Computed values

Crystal; Symmetry; Case; Method; Remark; Result
the aqueous conversion of [Ba(C3H2O4)(H2O)8] (tricapped trigonal prismatic, singlet, ligand bound by 1 carboxyl O) to [Ba(C3H2O4)(H2O)6] (dodecahedral, singlet, ligand bound by 2 carboxyl O); -; "balanced by liquid water; ligand, in any protonation state: malonate"; r2SCAN-D4/SMD//B3LYP-D4 with no outer waters; not checked against measurements; standard Gibbs free energy change at 25 °C -14.5 kJ/mol
amorphous indium gallium oxide with an atomic In:Ga ratio of 3:1; -; O atom (bonded to 2 In and 1 Ga at 1.85 to 2.16 Å), defect-free, melt-quenched sample 6; HSE06 on r2SCAN geometries; "such values missed their lab check; a learned potential made the glass"; C_Q (e²qQ/h) of ¹⁷O 5.32 MHz
Ta; Im-3m; randomly placed Nb atoms on Ta sites, 25.0 per 100 lattice sites, atoms at rest, averaged over directions; r2SCAN + Kubo-Greenwood on PBEsol geometries; spin-orbit coupling, which is left out, would probably raise it; "residual resistivity ρ0 2.9 μΩ·cm; residual electrical resistivity normalized by defect concentration 0.12 μΩ cm per % of sites"
shorted FeCAP made of (001)-oriented Pca21 Hf0.5Zr0.5O2 and (111)-oriented, tantalum-terminated TaN electrodes; -; monodomain ordered-alloy film 8 cation layers thick, rock-salt TaN strained into registry with it, atomically sharp interfaces, cubic fluorite taken as zero polarization, H added to the top interface at 1/2 per outermost cation, Pup state (toward the top electrode); HSE06 band edges on the r2SCAN+rVV10 line-up; "this method missed its lab check; an electrode reconstructed"; "electron Schottky barrier height with polarization pointing away from the interface 1.46 eV; n-type SBH (polarization into the interface) 1.37 eV; hole Schottky barrier height with polarization pointing away from the interface 4.33 eV; Φp (P pointing toward the interface) 4.42 eV"
interstitial O near the interfaces of the Hf0.5Zr0.5O2/SiO2 stack on Si(001); -; 1.9 Å into the amorphous Hf0.5Zr0.5O2 from interface 3, the second interface of SiO2 with Hf0.5Zr0.5O2, bonded to 1 Hf + 1 O + 1 Zr at charge 0, bonded to 1 Hf + 1 Zr at charge -2, Fermi level at the VBM of Si, against O2 molecules; HISS; "one site in one model; not converged with the cell's size; not checked against measurements"; E_form(q = 0) 0.73 eV
W_Ga defect near the interface between amorphous HfO2 and the amorphous InGa3Zn2O8 beneath it; -; interface 2, depth 0.9 Å into a-InGa3Zn2O8, 4 oxygen neighbors; HISS; "one site in one model; shallow levels aren't counted; includes a wider rearrangement of the stack"; "thermodynamically stable charge state with EF at the valence band maximum of amorphous InGa3Zn2O8 3 e; stable charge q with the Fermi energy at the amorphous InGa3Zn2O8 conduction-band edge 2 e"
Ni(iPr-amd)2 adsorbed on Ni/Si-terminated NiSi(111) precovered with 3.9 I per nm²; -; 1.54 nm² cell, iPr-amd: N,N'-diisopropylacetamidinate; rev-vdW-DF2; this method missed its lab check on clean surfaces; adsorbate binding energy (negative = attractive) -1.43 eV
clean (2×2)-reconstructed InAs(111)B surface; -; reaction Sb(CH3)3(g) → Sb(CH3)2* + CH3* (dissociative adsorption) at two atoms of one trimer (bare As and bare As), slab model with a 1.92 nm² lateral cell; r2SCAN+rVV10; "not checked against measurements; other bonds change too"; overall reaction energy, from the separated reactants to the product 0.10 eV
homogeneous gas reaction in which HfF4 and SiCl(CH3)3 swap ligands to yield HfClF3 and SiF(CH3)3; -; -; ωB97M-V//ωB97X-D3(BJ); -; "Eckart-barrier tunneling enhancement factor at the highest saddle point at 100 °C 1; Eckart-barrier tunneling enhancement factor at the highest saddle point at 200 °C 1; Eckart-barrier tunneling enhancement factor at the highest saddle point at 300 °C 1; Eckart-barrier tunneling enhancement factor at the highest saddle point at 400 °C 1"
OH-terminated amorphous HfO2 (6.7 OH nm⁻²); -; "Zr atom (in Cl3Zr; bonded to 3 Cl, and to 2 O of the surface) of the adsorbed product of the step O-H* + ZrCl4 → O-ZrCl3* + HCl, areal coverage of 0.84 per square nanometer"; HSE06 ΔSCF on r2SCAN+rVV10 geometries; "not checked against measurements; one small patch, and a learned potential made the glass; the product may have lower forms; less sure for a transition metal in a compound"; ΔEB(Zr 3d5/2) relative to Zr bound to 4 Cl in ZrCl4(g) -2.90 eV
Hf on Ni's site in amorphous Ni50Zr50; -; mean over sites; DFT-r2SCAN; "not checked against measurements; a learned potential made the glass; only 1 site gave a value; sites were chosen for an easy hop of the host's atom"; vacancy exchange barrier with a neighboring Ni vacancy 0.08 eV
intermediate of the gas-phase ligand exchange Rh(hfac)(CO)2 + AlCl3 → RhCl(CO)2 + Al(hfac)Cl2; -; "singlet, with both the old and the new bonds; hfac: hexafluoroacetylacetonate"; ωB97X-D3(BJ); -; "Al–O separation for the bond created by the reaction 1.79 Å; MBO(Al–O) for the bond formed during the reaction 0.77"
MFM capacitor at V = 0 (film: Pca21 ZrO2 (001), both electrodes: W (110)); -; 8 cation planes thick, bcc W strained to fit the film, abrupt single-domain model, polarization counted from cubic fluorite, with 1/2 O added and 1/2 H added for each outermost cation at its top interface, polarized toward the top interface; TASK on r2SCAN+rVV10 geometries; not checked against measurements; out-of-plane electric field in the film (negative when opposite to the polarization) -1.3 MV/cm
α-gallium(III) oxide; -; point defect Ag_i; DD-RSH-CAM; "a lower state may be missing; less sure for a partly filled d or f shell; the carriers may be the host's own; a charge may not be stable; the host's gap may be too wide; this method missed its lab check"; "(4+/3+) thermodynamic transition level above the valence band edge 0.96 eV; (4+/3+) thermodynamic transition level below the conduction band edge 4.93 eV"
ZrSiO4; I41/amd; Al on Si's site next to a vacancy of O, charge 0, spin 1/2, about Cs symmetry, nucleus: Al with 3 O at 1.71 to 1.72 Å, part of the defect and with the most spin; PBEsol on HSE06 geometries; -; "²⁷Al CQ 14.3 MHz; spin density integrated over the atom's Voronoi cell 0.369 electrons"
decomposition of Al(C2H5)3* to Al(C2H5)2* + C2H5* on F-covered Al/Rh-terminated RhAl(110) at 9.9 F/nm²; -; slab area 1.01 × 10⁻¹⁴ cm² per cell; optB88-vdW//rev-vdW-DF2; "the same calculation in rev-vdW-DF2 missed its lab check on clean surfaces' barriers; the layer has a lower arrangement that the search missed; the surface itself rearranges; counts from the reactant's rearranged layer; the top may be too high, as its layer is in a higher form than the reactant's; the search may have missed a lower arrangement of the layer; may include a further rebuilding of the surface; it binds differently on the clean surface"; ETS(covered) − ETS(clean), both relative to the gas phase -0.93 eV
amorphous gallium zinc oxide with an atomic Ga:Zn ratio of 2:1; -; O atom (neighbours Ga at 1.90 Å (which has 4 O), Ga at 1.91 Å (4 O), Zn at 1.97 Å (4 O), Zn at 2.14 Å (5 O)), defect-free, melt-quenched sample 6; HSE06 ΔSCF on r2SCAN geometries; "not checked against measurements; a learned potential made the glass"; O 1s core-level binding energy shift relative to the O average in the defect-free film 0.77 eV
sapphire (aluminum oxide); -; nearest-neighbor La_Al–C_O pair, charge 0, atom: O with 1 C at 1.71 Å and 4 Al at 1.83 to 2.20 Å, 1.7 Å from the defect; PBEsol ΔSCF on r2SCAN geometries; such values missed their lab check; O 1s core-level shift relative to the perfect crystal 0.40 eV
0.25 ML O(fcc)/Ir(111)-(2×2); -; "Cl atom (bonded to Ta; Cl-Ta 2.34 Å) of intact adsorbed TaCl5, areal coverage of 0.98 per square nanometer"; RPBE ΔSCF on r2SCAN+rVV10 geometries; "not checked against measurements; at best metastable, as a reacted form is lower; a bond of the surface opens"; ΔEB(Cl 2p3/2) + Φ(adsorbate-free surface), relative to the average over 5 Cl bonded to Ta in gaseous TaCl5 -2.79 eV
the gas-phase dissociative ionization e⁻ + Sc(tBu)Cl2 → Sc(tBu)Cl + Cl⁺ + 2 e⁻; -; -; B2GP-PLYP-D3(BJ)//ωB97X-D3(BJ); not checked against measurements; thermochemical threshold at 0 K 18.30 eV
amorphous Ga-Zn oxide (Ga:Zn = 1:2); -; "9 non-hydroxyl O atoms (those within 4 Å of the defect) at interstitial H (charge +1; as a hydroxyl; nearest metals Zn at 2.5 Å, Zn at 2.5 Å, Zn at 2.5 Å, Zn at 2.8 Å and Zn at 2.8 Å)"; DFT-r2SCAN; "not checked against measurements; a learned potential made the glass; without the cell's charged background, about 0.2 eV higher per unit of positive charge"; initial-state contribution to the mean oxygen 1s binding-energy shift from the same atoms in the absence of the defect 0.09 eV
aqueous conversion of [Ba(H2PO4)(H2O)8]⁺ (capped square antiprismatic, singlet, ligand bound by 1 phosphoryl O, protonated at phosphoryl O ×2) to [Ba(H2PO4)(H2O)6]⁺ (square antiprismatic, singlet, ligand bound by 1 phosphoryl O and 1 phosphoryl OH, protonated at coordinated phosphoryl O and phosphoryl O); -; "balanced by liquid water; ligand, in any protonation state: phosphate"; r2SCAN-D4/SMD//B3LYP-D4 with no outer waters; not checked against measurements; standard Gibbs free energy change at 25 °C -11.6 kJ/mol
(B + F)-doped rutile TiO2 (16-f.u. cell, 1 Ti replaced with B, 1 O replaced with F); -; lowest-energy config. found, stress σ = 0, s.g. P1; DD-PBE0 on r2SCAN+rVV10 geometries; "not checked against measurements; the rutile cell can't hold a distortion that may lower it"; computed band gap 3.3 eV
amorphous gallium zinc oxide with an atomic Ga:Zn ratio of 5:1; -; "O atom (bonded to 4 Ga; to 3 Ga without the defect; 3.85 Å from the defect) at an O vacancy (charge +2; the missing O was bonded to 2 Ga and 1 Zn; nearest metals Ga at 1.6 Å, Ga at 2.4 Å, Zn at 2.8 Å, Ga at 3.4 Å and Ga at 3.6 Å)"; LAK on r2SCAN geometries; "such values missed their lab check; a learned potential made the glass"; C_Q (e²qQ/h) of ¹⁷O 2.03 MHz
amorphous gallium zinc oxide with an atomic Ga:Zn ratio of 1:1; -; "O atom (bonded to 4 Zn; 3.63 Å from the defect) at interstitial H (charge -1; as a hydroxyl; nearest metals Zn at 2.5 Å, Zn at 2.6 Å, Zn at 3.0 Å, Ga at 3.0 Å and Zn at 3.2 Å)"; LAK on r2SCAN geometries; "such values missed their lab check; a learned potential made the glass; metals trap two of the electrons"; C_Q (e²qQ/h) of ¹⁷O 1.86 MHz
3C-gallium(III) phosphide; -; nearest-neighbor V_P–Te_P pair, ground-state structure at each charge state q; DFT-HSE06; not checked against measurements; "lowest principal value of the elastic dipole tensor for q = +2, EF = E_VBM (positive = expansive) 0.3 eV; median eigenvalue of Pij for q = +2 and EF = Ev (positive = lattice expansion) 9.6 eV; largest elastic dipole eigenvalue at charge +2, Fermi energy at the valence-band maximum (positive if the lattice expands) 10.3 eV"
short-circuited metal-insulator-metal stack (metal: Pt(111), insulator: wurtzite Al0.67Sc0.33N(0001)); -; 8 cation planes thick, ordered alloy with zigzag chains of the rarer cation, fcc Pt strained to fit the film, abrupt single-domain model, with Hf in place of all the outermost cations at its top interface, polarized toward the top interface, planes counted from the interface that the polarization points away from; r2SCAN+rVV10; not checked against measurements; "out-of-plane polar offset Δz(cation–anion) at cation plane 1 0.41 Å; out-of-plane polar offset Δz(cation–anion) at cation plane 2 0.48 Å; out-of-plane polar offset Δz(cation–anion) at cation plane 3 0.48 Å; out-of-plane polar offset Δz(cation–anion) at cation plane 4 0.48 Å; out-of-plane polar offset Δz(cation–anion) at cation plane 5 0.48 Å; out-of-plane polar offset Δz(cation–anion) at cation plane 6 0.46 Å"
niobium trialuminide (NbAl3); I4/mmm, No. 139; D022 structure, shear on the (001) plane in the [110] direction, remaining stresses relaxed to zero; DFT-r2SCAN; -; "true shear stress at a shear strain of 1.4% 1.62 GPa; true shear stress at a shear strain of 3.5% 4.04 GPa; true shear stress at a shear strain of 7% 7.90 GPa; true shear stress at a shear strain of 10.5% 11.5 GPa; true shear stress at a shear strain of 14% 14.6 GPa; true shear stress at a shear strain of 17.5% 16.9 GPa"
zinc-blende AlAs; F-43m; Be on Al's site next to O on As's site, charge 0, C3v symmetry, local vibrational mode: the highest of 7, 2-fold degenerate; RPBE at r2SCAN's lattice; -; vibrational wavenumber in the harmonic approximation using a cell with 64 sites and a single k point 578 cm-1
1T-PtS2 (monolayer, free-standing), defect: Pt adatom; -; -; r2SCAN+rVV10; "at one charge the adatom has sunk in, nearly as a split interstitial; such values missed their lab check"; "(−/2−) thermodynamic transition level above the valence band edge 2.64 eV; (−/2−) thermodynamic transition level below the conduction band edge -0.57 eV; ε(-1/-2) vs. vacuum -4.04 eV"
Zr-substituted perovskite PbTiO3 (2 Zr on Ti sites per 8 formula units); -; one SQS supercell relaxed to zero stress, P4mm symmetry, apc ≤ bpc ≤ cpc, monodomain, fixed-strain response at T = 0 K; DFT-PBEsol; "the same calculation in r2SCAN+rVV10 missed its lab check; functionals give different forms of the perovskite cell; the cell is polar, so this may be a frozen ferroelectric's response"; "average static dielectric constant 87.1; static dielectric constant along a 120; static permittivity in the b direction 120; c-axis static dielectric constant 22.3"
aqueous [Hf(C2O4)2(OH)(H2O)2]⁻; -; "pentagonal bipyramidal, singlet, ligand bound by 4 carboxyl O; ligand, in any protonation state: oxalate"; ωB97M-V/SMD//B3LYP-D4 with no outer waters; -; "HOMO eigenvalue -9.947 eV; LUMO energy (may be a diffuse state) 0.703 eV; Gibbs energy of solvation in a continuum solvent -389.7 kJ/mol; total dipole moment (COM origin) 17.50 D"